First-principles data

Crystal, Space group, Functional, Formation energy [eV per atom], observed
hexagonal Ta2Nb2C3As2, #194, DFT-r2SCAN, -0.52, -
Ni2CuGa, I4/mmm, DFT-r2SCAN, -0.26, -
orthorhombic HfZrSe4, #26, r²SCAN+rVV10, -1.55, -
rhombohedral K2Pd3HfSe6, #166, DFT-r2SCAN, -0.97, -
triclinic Bi2PtSe2, #1, DFT-r2SCAN, -0.26, -
monoclinic ReN2 (rhenium dinitride), #14, DFT-r2SCAN, 0.75, -
Sm4(HO2)(SeO4)4(OH)3·4H2O, P1, r²SCAN+rVV10, -1.60, -
orthorhombic SiB3 (triboron silicide), #74, DFT-r2SCAN, -0.04, -
rhombohedral LiCuZnTe2, #160, DFT-HSE06, -0.61, -
orthorhombic LiBa2ScSi2, #72, r²SCAN+rVV10, -0.56, -
GaAsO4, Pna21, DFT-r2SCAN, -1.62, GaAsO4 (P3121): formation enthalpy -240.6 kcal/mol (298 K)
monoclinic Cu11ZnGa4, #8, DFT-r2SCAN, -0.10, -
orthorhombic Tb2ZnS4, #62, DFT-r2SCAN, -1.98, -
rhombohedral NaSn2As2, #166, DFT (LDA), -0.25, -
monoclinic Ni(NO3)2·2H2O, #14, r²SCAN+U+rVV10, -0.81, -
orthorhombic RbBa2YTe4, #65, r²SCAN+rVV10, -1.86, -